Simulation summary

- clean TiN(100), reaction Si2Cl6 → SiCl3* + SiCl3*, surface cell area 1.16 nm², p = 10 Pa: transition-state theory on rev-vdW-DF2//r2SCAN+rVV10 (remark: this method missed its lab check on sticking probabilities; the adsorbed molecule has a nearly broken bond; the product can fall back, so it assumes a further step that takes 1 s) log₁₀ of the net reaction rate per surface site (s⁻¹) at 450 °C, side reactions ignored 0.2
- amorphous HfO2 with 6.7 OH per nm², HfCl4 adsorbed on a full inhibitor layer of 1-hexyne (bound by BuCCH + OH* → C6H9* + H2O; 5.0 per nm²), less one molecule per cell,, 1.19 nm² cell: r2SCAN+rVV10 (remark: it binds more strongly between the inhibitors; one patch of a glass that a learned potential made) d(Cl_mol···H_inh), shortest 2.76 Å, precursor Hf height above the top non-hydrogen atom of the undisturbed layer -0.2 Å, net molecular charge in the adsorbed state (Bader partitioning) 0.00 e
- amorphous SiO₂ with 4.1 OH/nm², reaction [C6H5O]* + HfCl4 → Cl* + [C6H5O]HfCl3 at a full inhibitor layer of phenol (bound by phenol + OH* → C6H5O* + H2O; 4.1 per nm²), less one molecule per cell,, in-plane cell area 1.45 nm²: r2SCAN+rVV10 (remark: an unconfirmed saddle; one patch of a glass that a learned potential made; the slab has a lower form) transition-state Hf–O distance (reacting atoms) 2.06 Å, transition-state Cl–Si distance (reacting atoms) 2.19 Å, transition-state Hf–Cl distance (reacting atoms) 2.66 Å, transition-state O–Si distance (reacting atoms) 2.13 Å
- bare W(110) surface, reaction MoO2Cl2 → MoO2Cl2* (between the inhibitors) at a full inhibitor layer of butanethiol (bound by BuSH → C4H9S* + ½ H2; 6.1 per nm²), less one molecule per cell,, in-plane cell area 1.48 nm²: r2SCAN+rVV10 (remark: not checked against measurements; the inhibitors move aside, over an unknown barrier; the reference layer relaxed to a lower form) reaction energy to the adsorbed products, relative to the separated reactants -4.63 eV